DFT results

Task: estimate the PBEsol result for Sc3Zr2TiCo6 (space group Cmmm) (+2.4% biaxial strain in the (001) plane, other dimensions held).
Answer: lowest optical phonon at the zone centre (negative if imaginary) 93.15 cm⁻¹

Q: What does rev-vdW-DF2 give for trigonal Fe2Co3Ge (space group P-3m1, No. 164) (uniaxial strain ∥ [0001]: -1%)?
A: The computed band gap is 0.00 eV.

Task: estimate the r²SCAN+rVV10 result for cubic Ti2WNi (space group Fm-3m, No. 225).
Answer: density of states within about 0.2 eV of the Fermi level 0.447 states/eV per atom and mean Fermi velocity 3.224 10⁵ m/s

Q: What does r2SCAN give for tetragonal YLi5F8 (space group I-4m2, No. 119)?
A: The electron effective mass is 0.75 electron masses.

Q: What does DD-r²SCANH give for monoclinic Ge4F4I3Br (space group Cm, No. 8)?
A: The computed smallest direct gap is 4.094 eV.

Task: estimate the PET-OMat-S (machine-learned potential) result for trigonal PbGe2Si5 (space group P3m1, No. 156).
Answer: lowest optical phonon at the zone centre (negative if imaginary) 35.08 cm⁻¹

Q: What does HSE06 give for cubic magnesium hexafluorotitanate (MgTiF6) (space group Fm-3m, No. 225)?
A: The computed smallest direct gap is 6.844 eV.

Q: What does r2SCAN give for tetragonal ScZrIn (space group I4mm, No. 107)?
A: The density of states within about 0.2 eV of the Fermi level is 0.633 states/eV per atom, the mean Fermi velocity is 3.851 10⁵ m/s, the shear modulus (Hill average) is 40.11 GPa, the Young's modulus (Hill average) is 103.6 GPa, the elastic constant C11 is 132.8 GPa and the elastic constant C12 is 43.88 GPa.

Task: estimate the HLE17 result for triclinic CaMg3Ta2N6 (space group P1, No. 1) (keeping the CaMg3As2N6 lattice).
Answer: computed smallest direct gap 3.259 eV

Q: What does PBEsol give for triclinic In2AlGaSe6 (space group P1, No. 1) (P = 6 GPa) (remark: without LO-TO splitting)?
A: The highest zone-center phonon is 421 cm⁻¹.

Task: estimate the PBEsol result for La3Ni2Au (space group P4/mmm).
Answer: bulk modulus 71 GPa

Q: What does r2SCAN give for orthorhombic yttrium orthoaluminate (YAlO3) (space group Imma, No. 74)?
A: The highest zone-centre vibration of the computed cell is 777.4 cm⁻¹.

Q: What does r2SCAN give for orthorhombic MgCd2Pd3Zn2 (space group Immm, No. 71)?
A: The mean distance from Cd to its 12 nearest neighbours is 2.836 Å.

Task: estimate the LDA (VWN) result for trigonal NbSn3S8 (space group P-3m1, No. 164) (P = 2 GPa).
Answer: density of states within about 0.4 eV of the Fermi level 0.303 states/eV per atom

Q: What does r2SCAN give for In4Al4SbAs7 (space group R3m) (remark: without LO-TO splitting)?
A: The highest zone-center phonon is 372 cm⁻¹.

Task: estimate the rVV10 result for monoclinic In2Sb2Te5Se (space group Pm, No. 6).
Answer: formation energy -0.21 eV per atom

Q: What does r2SCAN give for Co3CuAl4 (space group P4/mmm)?
A: The lattice constant a is 2.824 Å, the lattice constant c is 11.69 Å, the density is 6.206 g/cm³ and the mean distance to the nearest neighbour is 2.459 Å.

Task: estimate the r2SCAN result for LiHfIrSi (space group F-43m).
Answer: electron effective mass 0.48 electron masses

Q: What does PET-OMat-S (machine-learned potential) give for TiNbV2N4 (space group P3m1)?
A: The lowest optical phonon at the zone centre (negative if imaginary) is 127.7 cm⁻¹.

Task: estimate the PBEsol+D3(BJ) result for orthorhombic Al3GaSb2Bi2 (space group Fmm2, No. 42) (uniaxial strain ∥ [010]: -2%).
Answer: energy relative to the unstrained cell 2.853 meV/atom and uniaxial stress, positive in tension -1.522 GPa

Q: What does LDA give for trigonal Sc2B (space group P-3m1, No. 164)?
A: The volume is 19.7 Å³ per atom.

Task: estimate the HISS result for YZrZn2 (space group Amm2).
Answer: density of states within about 0.2 eV of the Fermi level 0.750 states/eV per atom and mean Fermi velocity 2.820 10⁵ m/s

Q: What does HSE06 give for Nb4Rh4Bi3Sb (space group P-43m)?
A: The density of states within about 0.4 eV of the Fermi level is 0.450 states/eV per atom, the spin polarisation near the Fermi level is 65.85 %, the largest spin moment on one atom is 1.672 μB and the energy of mixing from NbRhSb and NbRhBi in the F-43m structure is -19.23 meV/atom.

Task: estimate the rev-vdW-DF2 result for tetragonal NbRuAl2 (space group P4/mmm, No. 123) (remark: without LO-TO splitting).
Answer: highest zone-center phonon 355 cm⁻¹